With r²SCAN, we obtain for ReSe4Sn in C2/m (remark: doubtful: it includes the strain energy of another functional's geometry) a formation energy of -0.3 eV/atom.
With MS-B86bl, we obtain for CaRh2Sn7 in I4/mmm (remark: doubtful: it includes the strain energy of another functional's geometry) a formation energy of -0.4 eV/atom.
With RPA@r2SCAN, we obtain for LiSr2AuO4 in P4/mmm (remark: doubtful: it includes the strain energy of another functional's geometry) a formation energy of -2.1 eV/atom.
Calculations on HfO8Si2Zr in P-42m with HSE yield a formation energy of -2.7 eV/atom.
With PBE+U, we obtain for BiSbCrO5 in P-1 a formation energy of -1.9 eV/atom.
With r2SCAN-L, we obtain for Fe2Ni5Pt in Cmmm (remark: doubtful: it includes the strain energy of another functional's geometry) a formation energy of -0.1 eV/atom.
With LDA, we obtain for Ca3O7Re2 in I4/mmm (remark: doubtful: it includes the strain energy of another functional's geometry) a formation energy of -2.5 eV/atom.
With MACE-MPA-0 (machine-learned potential), we obtain for Ag2Cu3Ru in P3m1 a formation energy of 0.2 eV/atom.
Calculations on AlMg2 in P2_1/m with r²SCAN yield a formation energy of 0.0 eV/atom.
With r2SCAN+rVV10, we obtain for Mo3ReSe4Te4 in Pm a formation energy of -0.4 eV/atom.
Calculations on Cu2S2Se2TiZn in Aem2 with GGA-PBEsol yield a formation energy of -0.6 eV/atom.
Calculations on AlAs3In2 in I4/mmm with r²SCAN yield a formation energy of -0.2 eV/atom.